Calculated properties

Formula & Space group & System & Method & Mean atomic volume [Å3/atom] \\
\hline
Ge4 Hf3 Sb4 Zr1 & I4mm & under an applied pressure of 1 GPa & HSE & 20.5 \\
N (elemental nitrogen) & P63/mmc & - & r2SCAN+rVV10 & 19.1 \\